Calculated properties

* ScSe(100)/Nb$_{5}$N$_{6}$(10$\bar{1}$0) interface: r²SCAN+rVV10 work of separation 3.24 J/m², shortest distance across 2.21 Å, contact potential 0.0590 eV